crystal, symmetry, system, functional, remark, result
Sr2(CN2)F2, P63/mmc, -, r²SCAN+rVV10, -, magnetic moment 0.0 Bohr magnetons per atom
orthorhombic La2Se3, No. 62, H interstitial defect (H(i)), "the study of a defect (r²SCAN, against HSE06's band edges)", -, ΔH_f of the defect at E_F = E_VBM + E_g/2 in its most favorable growth limit 1.11 eV
gamma-NaAlO2, -, -, DFT (r2SCAN), -, bulk modulus B 86 GPa
rhombohedral LiPaO3, No. 166, (0001) facet, r²SCAN+rVV10, -, γ_surf 0.8 J m-2
hexagonal Zn2Mo3O8, No. 186, (10-13) facet, DFT (r2SCAN), may be polar, γ_surf 1.3 J m-2
orthorhombic Ba3Al2P4, No. 62, -, "the study of doping limits (r²SCAN, against HSE06's band edges)", -, p-type doping limit above the VBM 0.17 eV; depth of the n-type pinning level below the bottom of the conduction band 0.07 eV
tetragonal NaTi2W4Bi2, No. 139, -, DFT (r2SCAN), -, magnetic moment 0.0 Bohr magnetons per atom
rhombohedral CePt8, No. 155, -, DFT (r2SCAN), -, magnetic moment 0.0 Bohr magnetons per atom
cubic Ba3Ta4O12, No. 229, neutral O vacancy (V(O)), DFT (r2SCAN), -, net moment change per monovacancy (ΔM_vac) 0.00 μ_B
monoclinic TlSr2MoReTcO12, No. 15, -, DFT (r2SCAN), -, largest local moment 0.42 μ_B; magnetization 0.00 T; magnetic energy difference ΔE = E_other − E_FM (lowest-energy other order) -6 meV per magnetic atom
sulvanite Cu3TaTe4, -, H interstitial defect (H(i)), "r²SCAN, against HSE06's band edges", -, donor CTL below the CB minimum 1.24 eV; acceptor charge transition level referenced to the VBM 0.98 eV; depth of the deepest CTL from the closest band edge 0.80 eV; defect formation energy of interstitial hydrogen in the +1 charge state for E_F at the top of the valence band 1.28 eV
tetragonal In2SeS2, No. 109, (211) facet, DFT (r2SCAN), may be polar, γ_surf 0.5 J m-2
monoclinic TlSr2RuO6, No. 14, -, DFT (r2SCAN), -, D_calc 7.03 g/cm³; E_compound − E_competing phases 6 meV per atom; cohesion energy 4.83 eV atom⁻¹
orthorhombic ScAlSe3, No. 62, (100) facet, r²SCAN+rVV10, -, E_vac − E_VBM 6.4 eV
monoclinic Ti6ON5, No. 12, (131) facet, the study of adsorption in BEEF-vdW (on RPBE's structures), -, BEEF-vdW ensemble standard deviation of the CO adsorption energy 0.17 eV
rhombohedral Cd4(OH)ICl2F4, No. 166, -, HSE06+D3, -, computed bandgap energy 2.4 eV
rhombohedral NiSi3, No. 166, "(0001) facet, treated as non-magnetic", DFT (r2SCAN), -, work function 5.4 eV
cubic Zr5Tc4, No. 217, -, DFT (r2SCAN), -, bulk modulus B 166 GPa
LuPtP, P-6m2, -, DFT (r2SCAN), -, bulk modulus B 143 GPa
CaHgO2, R-3m, Na on Ca's site, "r²SCAN, against HSE06's band edges", -, depth of the impurity acceptor level above the top of the valence band 0.75 eV; depth of the deepest CTL from the closest band edge 0.75 eV
cubic NaLa3GeS3, No. 214, -, hybrid DFT (HSE06), -, computed bandgap energy 0.2 eV
trigonal ThHf2Se6, No. 162, -, hybrid DFT (HSE06), -, computed bandgap energy 2.0 eV
triclinic BiSbO4(OH)2, No. 1, -, r²SCAN+D4, -, enthalpy of formation -1.1 eV atom⁻¹
monoclinic HfW2O8, No. 15, -, DFT (r2SCAN), -, magnetic moment 0.0 Bohr magnetons per atom